Computed values

tetragonal Pt8Ni (space group I4/mmm) was studied in EAM (force field), where its volume equals 14.5 A^3/atom.